Simulation summary

| crystal | space group | case | method | remark | result |
|---|---|---|---|---|---|
| MoSeTe | P6_3mc, No. 186 | two-dimensional structure, 3-layer | rev-vdW-DF2 | doubtful | ionisation energy 5.73 eV |
| HfTiGe2Si2 | F222 | (110) surface, 8.6 Å film | r2SCAN | - | mean NN distance 2.530 Å; extent of the slab's atomic coordinates along the surface normal 8.054 Å; shortest nearest-neighbor distance 2.401 Å |